Calculations on a short-circuited RuAl(001)/Al0.67Sc0.33N(0001)/RuAl(001) capacitor with a wurtzite film and Ru-terminated electrodes (thickness 8 cation layers, zigzag-chain ordering of the minority cation, RuAl in the CsCl structure strained to the film's in-plane lattice, single domain, abrupt interfaces) with spin-polarized r2SCAN+rVV10 on geometries relaxed without spin (remark: the same calculation in HSE06 missed its lab check; the electrode is strained by up to 5.5%) yield a conduction-band offset from the electrode Fermi level (P away from the interface) of 1.43 eV, an n-type SBH (polarization into the interface) of 0.78 eV, a hole Schottky barrier height with polarization pointing away from the interface of 1.73 eV and a hole barrier height for polarization directed toward the interface of 2.38 eV.